When W3Ti2 in No. 12 is calculated with DFT-PBEsol, the ⟨dNN⟩ (Ti site, 8-fold coordination) is 2.734 angstrom.
When TiSnP2I2 in No. 6 is calculated with PBE+D3(BJ), the ⟨dNN⟩ (Ti site, 8-fold coordination) is 2.788 angstrom.